Computed values

CuSiP2 in I-42d, (001) plane strained biaxially by +1.2% / GGA-PBE / cell length a: 5.381 Å / c-axis lattice parameter: 10.18 Å / mass density: 3.462 g/cm^3 / mean nearest-neighbour distance: 2.287 Å / d_min(Si–first shell): 2.285 Å / distance from Si to its farthest first-shell neighbor: 2.285 Å
ZnMn2S3 in C2/m, ordered variant in C2/m / r²SCAN (remark: not the ground state; doubtful: it includes the strain energy of another functional's geometry) / enthalpy of formation: -0.89 eV atom⁻¹